First-principles data

Crystal; System; Method; Remark; Result
gallium zinc oxide (amorphous, 5 Ga per 1 Zn); Ga atom (bonded to 4 O at 1.78 to 1.91 Å), quenched structure 4, no defects; r2SCAN with semicore states; "such values missed their lab check; a learned potential made the glass"; ⁷¹Ga quadrupole coupling C_Q (eQV_zz/h) -24.4 MHz
baddeleyite-type HfO2; Mg(Hf)-Cu(i) pair, charge -1, atom: Cu with 5 O at 2.04 to 2.16 Å, 1 Mg at 2.41 Å and 1 Hf at 2.70 Å, part of the defect; r2SCAN; -; Cu Bader charge q (ground state) 0.65 e
Si3N4 on the polar faces of GaN; "interstitial H (charge +1; 5.2 Å into the GaN from the interface at the N face (000-1) of GaN; nearest its centre are H at 0.0 Å, N at 1.0 Å and Ga at 1.9 Å) in a stack"; PBEsol on HSE06 geometries; "atoms' shifts narrowly missed their lab check; one small model of the interface"; "defect-induced N 1s core-level binding-energy shift without final-state effects, for an individual atom 1.0 Å from the defect centre 0.75 eV; defect-induced Ga 2p core-level binding-energy shift without final-state effects, for an individual atom 1.9 Å from the defect centre 1.28 eV; defect-induced initial-state Ga 2p binding-energy shift averaged over 2 atoms 2.3 Å from the defect center 0.39 eV; defect-induced N 1s core-level binding-energy shift without final-state effects, for an individual atom 2.5 Å from the defect centre 0.70 eV; defect-induced Ga 2p core-level binding-energy shift without final-state effects, for an individual atom 2.5 Å from the defect centre 0.42 eV; defect-induced N 1s core-level binding-energy shift without final-state effects, for an individual atom 2.6 Å from the defect centre 0.66 eV"
monoclinic O2Zr; N(O)-Ta(Zr) pair, charge +1, spin 1/2, on the O site with 3 Zr at a mean 2.09 Å, about C1 symmetry, nucleus: N with 1 Ta at 2.03 Å and 2 Zr at 2.18 to 2.25 Å, part of the defect and with the most spin; HSE06; this charge is never the stable one; integrated p spin density inside the atomic PAW sphere 0.516 electrons